Simulation summary

compound  space group  functional  Hill-averaged shear modulus G<sub>H</sub> [GPa]  modulus of elasticity (Hill average) [GPa]  Poisson's ratio (Hill)  aggregate compressional wave velocity V<sub>P</sub> [km s⁻¹]  transverse sound velocity v<sub>t</sub> of the polycrystalline aggregate [km s⁻¹]  Debye temperature from elastic constants [K]
ScInN2  P2/m  PET-OMAD-S (machine-learned potential)  105.2  264.0  0.255  6.977  4.002  580.2